Simulation summary

r²SCAN gives ScHfRuCo in P4mm a bulk elastic modulus of 148 GPa.
MACE-MPA-0 (machine-learned potential) predicts that BaAu2GaAl in P4/nmm has a bulk elastic modulus of 58 GPa.
GGA-PBEsol gives ZrRuAl in Cmcm a bulk elastic modulus of 166 GPa.
MACE-MPA-0 (machine-learned potential) predicts that Fe6Co in I4/mmm has a bulk elastic modulus of 217 GPa.